First-principles data

Formula & Case & Theory & Remark & Result \\
\hline
aqueous cleavage of the Si-O bond of Si(C(CH3)3)(CH3)2-OSiH3 (a cluster model of a silylated oxide or low-k film) by HF with H3O⁺ & 3 extra explicit H2O, [preassociated etchant] = 1 M, direct route, no adduct & r2SCAN-D4/SMD//B3LYP-D4 & this method missed its lab check & reactant-complex free energy at 25 °C, referenced to the free reactants 21.4 kJ mol⁻¹; free energy of activation for Si–F bond formation with Si–O bond cleavage and 3 hydrogen transfers at 25 °C, measured from the isolated reactants 107.7 kJ mol⁻¹; ΔG of the product complex vs. separated reactants (25 °C) 11.7 kJ mol⁻¹ \\
amorphous Ga-Zn-O with Ga:Zn = 2:1 & Ga atom (neighbours O at 1.78, 1.80 and 1.80 Å; nearest metal Zn at 2.99 Å; 2.55 Å from the defect) at an O vacancy (charge +2; the missing O was bonded to 3 Ga and 1 Zn; nearest metals Ga at 2.4 Å, Ga at 2.4 Å, Ga at 2.5 Å, Zn at 2.7 Å and Zn at 3.0 Å) & LAK ΔSCF on r2SCAN geometries & not checked against measurements; a learned potential made the glass; includes a lasting rearrangement of the glass; without the cell's charged background, about 0.2 eV higher per unit of positive charge & EB(Ga 2p) − ⟨EB(Ga 2p, defect-free film)⟩ 1.07 eV \\
gaseous VHEt3 & name: triethylhydridovanadium & B2GP-PLYP-D3(BJ)//ωB97X-D3(BJ) & not checked against measurements; spin-contaminated & vertical electron detachment energy of the anion 1.88 eV \\
the reaction Ru(acac)2(CO)2* → Ru(acac)2(CO)* + CO* on Al-terminated RuAl(100) precovered with 14.9 Al per nm² & 1.61 nm² cell, acac: acetylacetonate & r2SCAN+rVV10//rev-vdW-DF2 & the same calculation in rev-vdW-DF2 missed its lab check on clean surfaces' barriers; the layer is metastable & transition-state energy referenced to the vapor-phase reactant -0.60 eV \\
reaction Mo(PhMe)2* → Mo(cyclo[C(CH2)CHCHCHCHCH])(PhMe)* + H* on Mo(110) precovered with 9.1 NH per nm² & in-plane cell area 1.75 nm² & r2SCAN+rVV10//rev-vdW-DF2 & the same calculation in rev-vdW-DF2 missed its lab check on clean surfaces' barriers; the layer has a lower arrangement that the search missed; the barrier may be too high, as the path starts above the reactants' lowest state; the layer rearranges into a higher form than its reference, and a lower one may exist & transition-state energy relative to the adsorbed reactant 0.86 eV; coverage-induced shift of the transition-state energy from its clean-surface value, both relative to the gas phase 1.58 eV \\
CH2OH on the (211) surface of iridium precovered with 9.1 CO species per nm² & in-plane cell area 1.09 nm² & RPBE//rev-vdW-DF2 & the same calculation in rev-vdW-DF2 missed its lab check on clean surfaces; the layer rearranges into a higher form than its reference, and a lower one may exist & E_f [CH4(g)/H2O(g)/H2(g) reference] 2.69 eV \\
one Xe atom on free-standing monolayer h-BN with a 13-atom hole (the three rings about one B) whose 9 rim atoms each carry one H & - & HSE06-D3(BJ) on r2SCAN+rVV10 geometries & r2SCAN+rVV10 missed its lab check on the few such cases measured; partly strain, at r2SCAN+rVV10's lattice constant & activation barrier Ea for the physisorbed species to penetrate the sheet 0.10 eV \\
a single Co adatom on Rh(110) & - & PBEsol & the same calculation in r2SCAN+rVV10 missed its lab check on barriers & lowest hopping diffusion barrier 0.475 eV; second-lowest directional hopping barrier for surface diffusion 1.456 eV; energy barrier for the exchange mechanism with a surface atom 0.841 eV \\